DFT results

crystal, space group, theory, remark, top optical phonon [cm⁻¹]
Ag2HfSeO6, Fm-3m, PET-OMat-S+D3(BJ) (machine-learned potential), without LO-TO splitting, 833